Computed values

Rb2CoPu3O12 in P-1 by r2SCAN+U → magnetic moment 0.5 Bohr magnetons per atom
Bi2AcO4Br in P4/mmm by DFT (r2SCAN) → 5f orbital population per Ac atom (occupied states) 0.5, mean energy of the filled actinium 5f states measured from the valence band edge -2.25 eV, 2p orbital population per O atom (occupied states) 4.9, mean energy of the filled oxygen 2p states measured from the valence band edge -1.91 eV, 4p orbital population per Br atom (occupied states) 5.6, mean energy of the filled bromine 4p states measured from the valence band edge -1.30 eV
NaV3(SO4)2(OH)6 in R-3m by r2SCAN+U shifted to the HSE06 gap → direct absorption onset at α = 1 μm⁻¹ 3.17 eV, calculated absorption onset energy minus bandgap 0.04 eV, direct absorption onset at α = 10 μm⁻¹ 3.24 eV, direct absorption coefficient at 589 nm 0.00 per μm, ideal PCE at 0.5 μm absorber thickness (direct transitions only) 2.7 %
Ti2La2O7 pyrochlore by DFT (r2SCAN) → Ti quadrupolar coupling magnitude 11.6 MHz, maximum titanium nuclear quadrupole resonance (NQR) frequency 2.49 MHz
ZrHfBa2O6 in Fm-3m by r2SCAN shifted to the HSE06 gap → zero-frequency electronic refractive index 2.03, high-frequency relative permittivity 4.11, refractive index at a wavelength of 589 nm 2.07, Abbe's number 39, direct absorption onset at α = 1 μm⁻¹ 5.12 eV, calculated absorption onset energy minus bandgap 0.21 eV
NiLaBaSe3 in Cmcm by hybrid DFT (HSE06) → calculated direct gap Eg^dir 1.61 eV
Y6As2P3Se in C2/m by DFT (r2SCAN) → color coordinate L* 64, CIELAB a* 0.00, color parameter b* -1, CIELAB chroma C* 1
TaCr2B4 in Immm by DFT (r2SCAN) → log-log slope of magnetic moment versus volume 3.55, bulk modulus B 238 GPa